Simulation summary

PET-MAD-S 1.6 (machine-learned potential) gives rhombohedral ordered Sn$_{0.5}$Ge$_{0.2}$Si$_{0.3}$ (R3m, no. 160) (+3% uniaxial strain along [0001], other dimensions held) a ΔE vs. the undeformed cell of 8.072 meV atom⁻¹ and a uniaxial normal stress (compression negative) of 2.955 GPa.
DFT (PBE) gives orthorhombic ordered Sn$_{0.5}$Ge$_{0.5}$ (Imm2, no. 44) (+1% biaxial strain in the (010) plane) a ΔE vs. the undeformed cell of 1.507 meV atom⁻¹ and an average in-plane stress (σ$_{xx}$ + σ$_{yy}$)/2 (tensile > 0) of 0.772 GPa.
MACE-MPA-0 (machine-learned potential) predicts that orthorhombic CdZn$_{6}$O$_{7}$ (Imm2, no. 44) (+2.4% biaxial strain in the (010) plane) has a ΔE vs. the undeformed cell of 8.601 meV atom⁻¹ and an average in-plane stress (σ$_{xx}$ + σ$_{yy}$)/2 (tensile > 0) of 4.424 GPa.
DFT (PBE) predicts that a two-dimensional crystal of HfSnSe$_{2}$S$_{2}$ (-1.6% uniaxial strain in its plane, at right angles to a shortest lattice vector) has a ΔE vs. the undeformed cell of 1.777 meV atom⁻¹ and an in-plane uniaxial stress (+ tensile, − compressive) of -0.851 N/m.
non-SCC DFTB (tight binding) gives orthorhombic SiO$_{2}$ (silica) (C222$_{1}$, no. 20) (-3% biaxial strain in the (100) plane) a ΔE vs. the undeformed cell of 7.586 meV atom⁻¹ and an average in-plane stress (σ$_{xx}$ + σ$_{yy}$)/2 (tensile > 0) of -3.070 GPa.
PET-MAD-S 1.6 (machine-learned potential) gives rhombohedral ordered Sn$_{0.5}$Ge$_{0.1}$Si$_{0.4}$ (R3m, no. 160) (+1% biaxial strain in the (11-20) plane) a ΔE vs. the undeformed cell of 1.730 meV atom⁻¹ and an average in-plane stress (σ$_{xx}$ + σ$_{yy}$)/2 (tensile > 0) of 1.025 GPa.
PET-MAD-S 1.6 (machine-learned potential) gives rhombohedral MgSnAs$_{2}$ (R3m, no. 160) (-0.75% uniaxial strain along [11-20]) a ΔE vs. the undeformed cell of 0.267 meV atom⁻¹ and a uniaxial normal stress (compression negative) of -0.431 GPa.
PET-MAD-S 1.6 (machine-learned potential) predicts that tetragonal AgCu$_{2}$AuSn$_{2}$ (I4mm, no. 107) (+2% biaxial strain in the (100) plane) has a ΔE vs. the undeformed cell of 5.129 meV atom⁻¹ and an average in-plane stress (σ$_{xx}$ + σ$_{yy}$)/2 (tensile > 0) of 2.056 GPa.
DFT-LDA gives hexagonal WS$_{2}$ (tungsten disulfide) (P6$_{3}$/mmc, no. 194) (+2% biaxial strain in the (0001) plane, other dimensions held) a ΔE vs. the undeformed cell of 13.02 meV atom⁻¹ and an average in-plane stress (σ$_{xx}$ + σ$_{yy}$)/2 (tensile > 0) of 5.882 GPa.
rev-vdW-DF2 predicts that h-boron nitride (P6$_{3}$/mmc, no. 194) (-1.5% biaxial strain in the (0001) plane) has a ΔE vs. the undeformed cell of 14.40 meV atom⁻¹ and an average in-plane stress (σ$_{xx}$ + σ$_{yy}$)/2 (tensile > 0) of -17.51 GPa.
MACE-MPA-0 (machine-learned potential) predicts that a two-dimensional crystal of ordered As$_{2}$Se$_{1.5}$S$_{1.5}$ (+4% uniaxial strain along a shortest lattice vector) has a ΔE vs. the undeformed cell of 1.478 meV atom⁻¹ and an in-plane uniaxial stress (+ tensile, − compressive) of 0.222 N/m.
DFT (PBEsol) predicts that orthorhombic ordered Mg$_{0.25}$Zn$_{0.75}$Te (Amm2, no. 38) (+1.5% biaxial strain in the (001) plane) has a ΔE vs. the undeformed cell of 1.893 meV atom⁻¹ and an average in-plane stress (σ$_{xx}$ + σ$_{yy}$)/2 (tensile > 0) of 0.867 GPa.
DFT (PBE) gives tetragonal strontium hafnate (+2.25% uniaxial strain along [100]) a ΔE vs. the undeformed cell of 4.375 meV atom⁻¹ and a uniaxial normal stress (compression negative) of 4.671 GPa.
DFT (PBEsol) predicts that ScPb2NbO6 (Amm2) (+2% biaxial strain in the (001) plane) has a ΔE vs. the undeformed cell of 7.843 meV atom⁻¹ and an average in-plane stress (σ$_{xx}$ + σ$_{yy}$)/2 (tensile > 0) of 4.720 GPa.
PET-MAD-S 1.6 (machine-learned potential) gives orthorhombic PtSn$_{4}$ (Ccce, no. 68) (-3.6% biaxial strain in the (001) plane, other dimensions held) a ΔE vs. the undeformed cell of 29.68 meV atom⁻¹ and an average in-plane stress (σ$_{xx}$ + σ$_{yy}$)/2 (tensile > 0) of -6.162 GPa.
optB88-vdW gives hexagonal ordered In$_{0.5}$Ga$_{0.5}$S (P$\bar{6}$m2, no. 187) (+4.5% biaxial strain in the (0001) plane, other dimensions held) a ΔE vs. the undeformed cell of 31.12 meV atom⁻¹ and an average in-plane stress (σ$_{xx}$ + σ$_{yy}$)/2 (tensile > 0) of 3.997 GPa.
SevenNet-0 (machine-learned potential) predicts that tetragonal ordered W$_{0.75}$Mo$_{0.25}$O$_{3}$ (P4/mmm, no. 123) (+2.4% biaxial strain in the (110) plane, other dimensions held) has a ΔE vs. the undeformed cell of 24.73 meV atom⁻¹ and an average in-plane stress (σ$_{xx}$ + σ$_{yy}$)/2 (tensile > 0) of 10.92 GPa.
HSE06 hybrid DFT predicts that trigonal BaAlSiH (P3m1, no. 156) (-2.4% biaxial strain in the (0001) plane, other dimensions held) (remark: doubtful: it includes the strain energy of another functional's geometry) has a ΔE vs. the undeformed cell of 24.91 meV atom⁻¹.
DFT (PBE) predicts that hexagonal LaIr$_{3}$Si$_{2}$ (P6/mmm, no. 191) (-3% biaxial strain in the (0001) plane, other dimensions held) has a ΔE vs. the undeformed cell of 45.72 meV atom⁻¹ and an average in-plane stress (σ$_{xx}$ + σ$_{yy}$)/2 (tensile > 0) of -15.34 GPa.
r2SCAN meta-GGA predicts that HgZnTe2 (R3m) (+1.5% shear strain between [1-100] and [0001]) has a ΔE vs. the undeformed cell of 0.367 meV atom⁻¹ and a shear stress σ$_{s}$ of 0.240 GPa.
r2SCAN+D3(BJ) predicts that tetragonal Ge$_{2}$CO$_{2}$ (I$\bar{4}$m2, no. 119) (+0.5% biaxial strain in the (001) plane) has a ΔE vs. the undeformed cell of 0.529 meV atom⁻¹ and an average in-plane stress (σ$_{xx}$ + σ$_{yy}$)/2 (tensile > 0) of 1.509 GPa.
DFT-LDA gives tetragonal YSc$_{2}$InN$_{4}$ (I$\bar{4}$m2, no. 119) (-3% uniaxial strain along [001], other dimensions held) a ΔE vs. the undeformed cell of 14.10 meV atom⁻¹ and a uniaxial normal stress (compression negative) of -13.27 GPa.
r2SCAN+D3(BJ) gives anatase titanium dioxide (-2% biaxial strain in the (001) plane) a ΔE vs. the undeformed cell of 8.636 meV atom⁻¹ and an average in-plane stress (σ$_{xx}$ + σ$_{yy}$)/2 (tensile > 0) of -5.990 GPa.
SevenNet-l3i5 (machine-learned potential) predicts that YMn6Sn6 (P6/mmm) (+1.2% uniaxial strain along [0001]) has a ΔE vs. the undeformed cell of 1.513 meV atom⁻¹ and a uniaxial normal stress (compression negative) of 2.214 GPa.